Computed values

crystal, space group, case, functional, remark, result
WPd3Cu2, P4/mmm, -, HSE, -, calculated electronic band gap 0.00 eV
RuNi6Ag3, P3m1, -, r²SCAN, -, volume per atom 13.0 Å3/atom
PbTiGeO5, C2/c, at 16 gigapascals, r²SCAN, -, lattice parameter a 6.526 Å; unit-cell parameter b 8.894 Å; c 6.964 Å; D_calc 7.209 g/cm3; nearest-neighbor distance averaged over all atoms 1.841 Å; maximum first-shell bond length around oxygen 1.980 Å
ytterbium(II) bromide, P-3m1, -, DD-RSH-CAM, 4f levels left out, calculated electronic band gap 6.89 eV